Calculated properties

[r²SCAN+D3(BJ)] Sc2S2Se (space group R-3m) (remark: without LO-TO splitting): top optical phonon = 358 cm⁻¹
[PBEsol+DMFT] Co3Pt2 (space group P-3m1), +1.5% biaxial strain in the (0001) plane, other dimensions held: largest lasting moment of a d shell in the paramagnet = 1.245 μB, largest instantaneous moment of a d shell = 1.785 μB, mass enhancement of the quasiparticles = 2.542
[PBEsol+DMFT] Ca2MnO3 (space group Immm), [010] axis strained uniaxially by +2.4%: calculated band gap = 4.42 eV
[SevenNet-0 (machine-learned potential)] ordered Nb3Al0.5Ga0.5 (space group P-4m2): energy of formation = -0.19 eV per atom